Simulation summary

Crystal; Space group; Functional; Formation energy [eV per atom]
monoclinic In₃PAs₂; No. 6; r²SCAN-L; -0.34